Simulation summary

When Ca3LaIr (C2/m) is calculated with r²SCAN, the colour CIELAB (L*) is 74, the colour CIELAB (a*) is 5, the colour CIELAB (b*) is 14 and the colour CIELAB (C*) is 15.
We ran r²SCAN on Hf4ZnN2 (Cmcm) and found that its colour CIELAB (L*) is 74, its colour CIELAB (a*) is 1, its colour CIELAB (b*) is -1 and its colour CIELAB (C*) is 2.
When ScZrTa2C4 (I4/mmm) is calculated with r²SCAN, the colour CIELAB (L*) is 69, the colour CIELAB (a*) is 0.00, the colour CIELAB (b*) is 0.00 and the colour CIELAB (C*) is 0.00.
When NbPd4Al5 (P4/mmm) is calculated with r²SCAN, the colour CIELAB (L*) is 78, the colour CIELAB (a*) is 6, the colour CIELAB (b*) is 13 and the colour CIELAB (C*) is 14.
We ran r²SCAN on V2Mo (I4/mmm) and found that its colour CIELAB (L*) is 82, its colour CIELAB (a*) is -2, its colour CIELAB (b*) is 2 and its colour CIELAB (C*) is 3.
We ran r²SCAN on ScMgAg3 (Cmcm) and found that its colour CIELAB (L*) is 78, its colour CIELAB (a*) is 1, its colour CIELAB (b*) is 7 and its colour CIELAB (C*) is 7.
When Ag3Au12Sn (P4/mmm) is calculated with r²SCAN, the colour CIELAB (L*) is 85, the colour CIELAB (a*) is 7, the colour CIELAB (b*) is 12 and the colour CIELAB (C*) is 14.
We ran r²SCAN on In2Ta2NbSe6 (R32) and found that its colour CIELAB (L*) is 66, its colour CIELAB (a*) is -5, its colour CIELAB (b*) is -3 and its colour CIELAB (C*) is 5.